Computed values

formula & space group & functional & remark & highest phonon wavenumber at q = 0 (without LO–TO splitting) [cm⁻¹] \\
\hline
ordered Mg₀.₂₅Cd₀.₂₅Zn₀.₅O & Pmm2 & r2SCAN+rVV10 & without LO-TO splitting & 570 \\